Simulation summary

crystal & symmetry & case & functional & remark & formation energy E$_f$ [eV] \\
\hline
Li$_{16}$Nb$_2$N$_8$O & R$\bar{3}$ & neutral lithium interstitial ($\mathrm{Li_{i}}$), 27-atom cell, μ$_i$ = μ$_i$(pure element) & MACE-MPA-0 (machine-learned potential) & - & 1.04 \\
InGaSeTe & - & neutral missing tellurium atom (VTe) in a sheet, 36-atom cell, μ$_i$ = μ$_i$(pure element) & PBE & doubtful: it includes the strain energy of another functional's geometry & 0.41 \\
ordered In$_{0.5}$Ga$_{0.5}$N & P3m1 & neutral missing gallium atom (VGa) (site 1 of 2), biaxial ε$_∥$ = +1.5%, (0001) plane in the ordered lattice's basis, cell size 32 atoms, μ$_i$ at pure-element values & PET-OMat-S (machine-learned potential) & - & 6.55 \\
rock-salt hafnium nitride & Fm$\bar{3}$m & neutral missing nitrogen atom (VN), N-rich limit, 32-atom supercell & LDA & - & 4.07 \\
EuCuAs & P63/mmc & neutral Cu-on-As antisite, 24-atom cell, from the pure elements & r²SCAN & doubtful: it includes the strain energy of another functional's geometry & 3.07 \\
ordered W$_{0.5}$Mo$_{0.5}$N & P3m1 & neutral missing nitrogen atom (VN) (site 3 of 4), 32-atom cell, μ$_i$ = μ$_i$(pure element) & PET-OMAD-S (machine-learned potential) & - & 1.33 \\
ordered Hf$_{0.25}$Ti$_{0.75}$N & R$\bar{3}$m & neutral missing titanium atom (VTi) (site 2 of 2), 32-atom cell, μ$_i$ = μ$_i$(pure element) & LDA & doubtful: it includes the strain energy of another functional's geometry & 4.67 \\
VMoN$_2$ & P$\bar{3}$m1 & neutral molybdenum on the vanadium site ($\mathrm{Mo_{V}}$), 36-atom cell, μ$_i$ = μ$_i$(pure element) & r²SCAN & - & 1.72 \\
ordered W$_{0.25}$Mo$_{0.75}$N & P$\bar{6}$m2 & neutral missing nitrogen atom (VN) (next to 3 Mo and 3 W), 32-atom cell, μ$_i$ = μ$_i$(pure element) & PET-MAD-S 1.6 (machine-learned potential) & - & 1.59 \\
Mg$_3$As$_2$ (magnesium arsenide) & P4$_2$/nmc & neutral missing magnesium atom (VMg) (site 3 of 3), Mg-rich limit, 40-atom supercell & AM05 & doubtful: it includes the strain energy of another functional's geometry & 3.22 \\
InGaSe2 & - & neutral In vacancy in a sheet, 32-atom cell, from the pure elements & TPSS & doubtful: it includes the strain energy of another functional's geometry & 2.74 \\
TiMoC & P3m1 & neutral molybdenum interstitial ($\mathrm{Mo_{i}}$), 27-atom cell, μ$_i$ = μ$_i$(pure element) & PBE & - & 5.67 \\